Calculated properties

MoO2Cl2 (No. 26), ultrathin sheet, 2 ML
functional: DFT-HSE06
CBM depth below vacuum: 5.7 eV

CrSeI (No. 59), ultrathin sheet, 1 ML
functional: rVV10
CBM depth below vacuum: 5.3 eV

CuCd2GaS4(0 1 0) (No. 8), 9.7 Å thick film
functional: DFT-r2SCAN
CBM depth below vacuum: 4.0 eV

ZnSnF6(10-10) (No. 148), 6.0 Å thick film
functional: DFT-HSE06
CBM depth below vacuum: 5.6 eV

ordered In0.4Al0.6P0.6Sb0.4(11-20) (No. 160), 8.3 Å thick film
functional: HISS
CBM depth below vacuum: 3.9 eV

YScIn2N4 (P4mm), (110) surface, 7.0 Å film
functional: HSE12s
CBM depth below vacuum: 2.7 eV

ordered W0.5Mo0.5S0.5Te1.5 (No. 11), ultrathin sheet, 1 ML
functional: rev-vdW-DF2
remark: doubtful
CBM depth below vacuum: 4.1 eV

Sc2BiSbTe6 (No. 6), ultrathin sheet, 1 ML
functional: HSEsol
remark: doubtful
CBM depth below vacuum: 3.4 eV

YSeO3F(0 0 1) (No. 14), 7.0 Å thick film
functional: vdW-DF3-opt2
CBM depth below vacuum: 2.2 eV

ordered Mg0.4Cd0.6Se0.6Te0.4(11-20) (No. 160), 8.8 Å thick film
functional: DFT (LDA)
CBM depth below vacuum: 4.3 eV

K2TlBr3 (Immm), (010) surface, 16.3 Å film
functional: DFT-HSE06
CBM depth below vacuum: 1.5 eV

Cd2Zn3S5 (C2), (100) surface, 17.6 Å film
functional: HISS
CBM depth below vacuum: 4.1 eV

AcHO2(1 0 0) (No. 11), 8.7 Å thick film
functional: DFT-HSE06
CBM depth below vacuum: 1.1 eV

ordered W0.4Mo0.6Se2, ultrathin sheet
functional: DFT (LDA)
CBM depth below vacuum: 4.3 eV

BaBiS2F (P4/nmm), (100) surface, 8.4 Å film
functional: DFT-HSE06
CBM depth below vacuum: 3.8 eV

SnTaO3(1 0 0) (No. 5), 7.7 Å thick film
functional: DFT-HSE06
CBM depth below vacuum: 4.9 eV